Simulation summary

## rhombohedral Ag4 P2 Sr1 (space group R-3m, #166)
HISS results
remark: doubtful
calculated band gap: 0.21 eV

## cubic Cs<sub>2</sub>O (dicesium oxide) (space group Fm-3m, #225), on the lattice of Rb2O
PBE0-1/3 results
calculated band gap: 4.44 eV
measured: unstrained Cs2O (R-3m): band gap 2.0 eV (approximate)

## Ca2MgTe3 (space group Cc)
MACE-MPA-0 (machine-learned potential) results
bulk modulus: 30 GPa

## tetragonal Mo3 Ta2 (space group I4/mmm, #139)
DFT (r2SCAN) results
remark: without LO-TO splitting
highest zone-center phonon: 267 cm-1

## tetragonal Be1 Cd1 Se2 (space group I-42d, #122)
AK13 results
electron effective mass: 0.27 m_e

## monoclinic ordered CaSn<sub>0.5</sub>Ge<sub>0.5</sub>Se<sub>2</sub> (space group P2/m, #10), -0.75% biaxial strain in the (001) plane
DFT (LDA) results
volume: 24.2 Å³/atom

## monoclinic ordered GeS<sub>0.5</sub>Se<sub>0.25</sub>Te<sub>0.25</sub> (space group Cm, #8), at 0.5 GPa
DFT (PBEsol) results
lowest optical phonon at the zone centre (negative if imaginary): 58.41 cm⁻¹

## tetragonal Au1 Ga2 Zr1 (space group P4/mmm, #123), at 1.5 GPa
r²SCAN+SOC results
density of states within about 0.2 eV of the Fermi level: 0.337 states/eV per atom
mean Fermi velocity: 6.724 10⁵ m/s

## monoclinic Se2 Te1 (space group C2/m, #12), +2% uniaxial strain along [001]
rVV10 results
lowest optical phonon at the zone centre (negative if imaginary): -72.06 cm⁻¹

## monoclinic ordered In<sub>0.25</sub>Ga<sub>0.25</sub>Al<sub>0.5</sub>Sb<sub>0.5</sub>As<sub>0.5</sub> (space group Cm, #8), +2.4% uniaxial strain along [010]
hybrid DFT (HSE06) results
calculated smallest direct gap: 0.955 eV
energy relative to the unstrained cell: 4.220 meV/atom
uniaxial stress, positive in tension: 2.046 GPa

## monoclinic Cd2 Cl1 I5 Mn1 (space group Cm, #8), -3% uniaxial strain along [100]
hybrid DFT (HSE06) results
magnetic moment: 0.56 μB/atom

## B2NAs (space group R3m), on the lattice of B2NP
hybrid DFT (HSE06) results
calculated band gap: 0.00 eV

## cubic Co1 Cu1 Zn1 Zr1 (space group F-43m, #216)
DFT (PBEsol) results
elastic Debye temperature: 286.7 K

## cubic Cu1 Ga1 Sn1 (space group F-43m, #216)
SevenNet-l3i5 (machine-learned potential) results
lowest optical phonon at the zone centre (negative if imaginary): 88.72 cm⁻¹

## rhombohedral Ag1 Br6 Ca2 Li1 (space group R3, #146), +3% uniaxial strain along [1-100]
DFT (r2SCAN) results
remark: without LO-TO splitting
highest zone-center phonon: 226 cm-1

## trigonal Hg1 Mn1 Se1 Te1 (space group P3m1, #156)
PET-OMat-S (machine-learned potential) results
remark: not the ground state
bulk modulus: 38 GPa